Cu2ZnGeSe4 (space group I-4) was studied in r2SCAN+SOC (remark: The undoped crystal's own electrons and holes change the coefficient by 10 μV/K or more up to 10¹⁹ per cm³ at 600 K and up to 10²⁰ at 900 K, and the second set's often at heavier doping and lower temperature too. Those values, of which some even have their sign reversed, hang on the gap, and on giving electrons and holes the same relaxation time. r2SCAN usually makes a gap too narrow. HSE06 gives these bands a gap of 0.99 eV), where its ratio of a-axis electrical conductivity to relaxation time at room temperature without doping equals 0.0044 ×10¹⁸ per Ω m s, its ratio of a-axis electrical conductivity to relaxation time at 600 K without doping equals 0.20 ×10¹⁸ per Ω m s, its ratio of a-axis electrical conductivity to relaxation time at 900 K without doping equals 0.95 ×10¹⁸ per Ω m s, its c-axis electrical conductivity per relaxation time σ/τ of the undoped material at room temperature equals 0.0052 ×10¹⁸ per Ω m s, its c-axis electrical conductivity per relaxation time σ/τ of the undoped material at 600 K equals 0.21 ×10¹⁸ per Ω m s and its c-axis electrical conductivity per relaxation time σ/τ of the undoped material at 900 K equals 0.92 ×10¹⁸ per Ω m s.
Within HSE06, Ta2Zn3O8 (space group C2/c) is found to have a high-frequency dielectric constant of 3.87, a refractive index of 1.97, an optical anisotropy Δn of 0.066, an optical reflectivity at photon energies below Eg of 0.106 and a clamped-ion polarisability of 18.6 Å³ per formula unit.
L10 iron palladium was studied in PBEsol, where its current-weighted electron mean free path at room temperature equals 71 nm and its spin polarisation of the current towards the majority spin equals 88 %.
Within r2SCAN and r2SCAN+rVV10, Al2ZnTe3Se (space group P1) is found to have a static dielectric constant ε0 of 9.4.
diiridium trisulfide (space group Pbcn) was studied in r2SCAN (remark: without LO-TO splitting), where its highest Γ-point phonon frequency equals 471 cm^-1.
Within r2SCAN, Li4TaNb3O12 (space group R3) is found to have a high-frequency dielectric constant of 4.86, a lattice contribution to the permittivity ε_latt of 31.2, a refractive index of 2.20, an optical anisotropy Δn of 0.038, an optical reflectivity at photon energies below Eg of 0.141 and a clamped-ion polarisability of 28.4 Å³ per formula unit.
Within r2SCAN, ordered Ba1.5Ca0.5SiO4 (space group P-3m1) is found to have a volume of 15.3 Å^3/atom.
Within r2SCAN+U, TiYO3 (space group Cc) (at 300 kelvin) is found to have a size of cubic forces relative to harmonic forces in per cent for classical thermal motion of 16, a 4ph percentage of the scattering rate of heat-carrying modes of 4 and a percentage contribution of tunneling to thermal conductivity of 13.